Cs2Li2HfS4 in C2/m
functional: r2SCAN meta-GGA
5p-projected electron count per Cs site in the occupied bands: 5.9
centre of gravity of the occupied Cs 5p states with respect to the top of the valence band: -8.17 eV
5d-projected electron count per Hf site in the occupied bands: 2.5
3p-projected electron count per S site in the occupied bands: 5.1
centre of gravity of the occupied S 3p states with respect to the top of the valence band: -1.62 eV

Sr3Ag9Al2 in Immm
functional: r2SCAN meta-GGA
4d-projected electron count per Ag site in the occupied bands: 9.9
Ag 4d-band center vs. EF (occupied states): -4.98 eV
3p-projected electron count per Al site in the occupied bands: 2.7
Al 3p-band center vs. EF (occupied states): -2.62 eV